Calculated properties

When Be3CoNi2 (No. 65) is calculated with r2SCAN, the bandwidth of hyperbolic dispersion is 0.00 eV and the mean imaginary part of the interband dielectric function from 800 to 2500 nm is 29.
When Ta2TiW8 (No. 12) is calculated with r2SCAN, the bandwidth of hyperbolic dispersion is 0.00 eV and the mean imaginary part of the interband dielectric function from 800 to 2500 nm is 42.
When CoLa5Zn2 (No. 55) is calculated with r2SCAN, the bandwidth of hyperbolic dispersion is 0.00 eV and the mean imaginary part of the interband dielectric function from 800 to 2500 nm is 42.
We ran r2SCAN on La2NiRu (No. 38) and found that its bandwidth of hyperbolic dispersion is 0.00 eV and its mean imaginary part of the interband dielectric function from 800 to 2500 nm is 51.
We ran r2SCAN on B2MgNi5 (No. 71) and found that its bandwidth of hyperbolic dispersion is 0.00 eV and its mean imaginary part of the interband dielectric function from 800 to 2500 nm is 41.
When CaNNiSi (No. 129) is calculated with r2SCAN, the bandwidth of hyperbolic dispersion is 0.00 eV and the mean imaginary part of the interband dielectric function from 800 to 2500 nm is 8.2.
We ran r2SCAN on Cu3Pd2Sr3 (No. 63) and found that its bandwidth of hyperbolic dispersion is 0.00 eV and its mean imaginary part of the interband dielectric function from 800 to 2500 nm is 26.
We ran r2SCAN on Ba3Nb2O7 (I4/mmm) and found that its bandwidth of hyperbolic dispersion is 0.51 eV and its mean imaginary part of the interband dielectric function from 800 to 2500 nm is 7.1.
We ran r2SCAN on CoRhZr6 (No. 139) and found that its bandwidth of hyperbolic dispersion is 0.00 eV and its mean imaginary part of the interband dielectric function from 800 to 2500 nm is 52.
When Ge2LaSn (No. 123) is calculated with r2SCAN, the bandwidth of hyperbolic dispersion is 0.00 eV and the mean imaginary part of the interband dielectric function from 800 to 2500 nm is 52.
We ran r2SCAN on LaNi2Zn (R-3m) and found that its bandwidth of hyperbolic dispersion is 0.00 eV and its mean imaginary part of the interband dielectric function from 800 to 2500 nm is 35.
We ran r2SCAN on AuSc2Zn2 (No. 107) and found that its bandwidth of hyperbolic dispersion is 0.03 eV and its mean imaginary part of the interband dielectric function from 800 to 2500 nm is 29.
When Au2RuSc3 (No. 123) is calculated with r2SCAN, the bandwidth of hyperbolic dispersion is 0.00 eV and the mean imaginary part of the interband dielectric function from 800 to 2500 nm is 21.
When Ag4Al3MgY2 (No. 115) is calculated with r2SCAN, the bandwidth of hyperbolic dispersion is 0.00 eV and the mean imaginary part of the interband dielectric function from 800 to 2500 nm is 28.
When La6Se5 (No. 12) is calculated with r²SCAN+rVV10, the bandwidth of hyperbolic dispersion is 0.00 eV and the mean imaginary part of the interband dielectric function from 800 to 2500 nm is 28.
When Hf6IrTe2 (No. 189) is calculated with r2SCAN, the bandwidth of hyperbolic dispersion is 0.12 eV and the mean imaginary part of the interband dielectric function from 800 to 2500 nm is 36.